Calculated properties

Pca2₁ ZrO2, (001) film at +1% biaxial strain / r2SCAN+rVV10 / effective coordination number of Zr 6.7 / mean bond length of zirconium atoms 2.153 angstrom / effective coordination number of O 3.4 / mean bond length of oxygen atoms 2.152 angstrom